{"compound": "monoclinic Al6In2Sb7Sn", "space_group": "C2", "system": "short dopant–dopant distance", "method": "r2SCAN", "shortest Sn–Sn distance [Å]": 4.229}
{"compound": "Ga5SnP2As2Sb2", "space_group": "P1", "system": "close pair", "method": "r2SCAN", "shortest Sn–Sn distance [Å]": 3.706}
{"compound": "triclinic Ge8Se7Sn", "space_group": "P1", "system": "dopants far apart", "method": "r2SCAN+rVV10", "shortest Sn–Sn distance [Å]": 5.306}